r2SCAN on HSE06 geometries gives the Ge$_\text{N}$ defect in aluminum nitride (charge 0, spin 1/2, about C1 symmetry, nucleus: Al with 3 N at 1.85 to 1.88 Å and 1 Ge at 2.28 Å, 2.28 Å from the atom with the most spin) a ²⁷Al quadrupolar coupling constant of 6.57 MHz and a ∫(ρ↑ − ρ↓) dV over the atom's Voronoi cell of 0.119 electrons.